{"formula": "beta-gallia", "sg": "C2/m, No. 12", "case": "In on the Ga site complexed with Si on the Ga site (In_Ga–Si_Ga)", "xc": "HSE06", "remark": "shallow levels aren't counted", "sole stable charge state q [e]": 1}
{"formula": "germanium", "case": "substitutional P complexed with an interstitial O atom (P_Ge–O_i)", "xc": "HSE06", "remark": "shallow levels aren't counted", "sole stable charge state q [e]": 1}